Simulation summary

Crystal  Space group  Functional  Average phonon frequency of the Zr atoms [1/cm]  Average phonon frequency of the Se atoms [1/cm]
zirconium triselenide  P21/m, monoclinic  r2SCAN+rVV10  181  147